DFT results

Formula & Symmetry & System & Theory & Remark & ⁶⁹Ga nuclear quadrupole coupling eQV_zz/h [MHz] & Spin-up minus spin-down electron count in the atom's Voronoi cell [electrons] \\
\hline
wurtzite gallium nitride & - & Ge incorporated on the N sublattice (Ge$_{N}$), charge 0, spin 1/2, about C1 symmetry, nucleus: Ga with 4 N at 1.92 to 1.95 Å, 5.01 Å from the atom with the most spin & DD-PBE0 on HSE06 geometries & - & -7.42 & 0.006 \\
β-gallium(III) oxide & - & O vacancy (V$_{O}$), charge +1, spin 1/2, on the O site with 3 Ga at a mean 1.91 Å, about Cs symmetry, nucleus: Ga with 3 O at 1.84 to 1.87 Å, with the most spin & r2SCAN on HSE06 geometries & this charge is never the stable one & 23.5 & 0.431 \\
IGZO (InGaZnO$_4$) & P2/m & O self-interstitial complexed with Hf incorporated on the In sublattice (O$_{i}$–Hf$_{In}$), Ga and Zn ordered in rows, charge +2, spin 1/2, on the In site with 6 O at a mean 2.19 Å, about Cs symmetry, nucleus: Ga with 5 O at 1.86 to 2.22 Å, 2.22 Å from the atom with the most spin & PBEsol on HSE06 geometries & - & 20.2 & -0.001 \\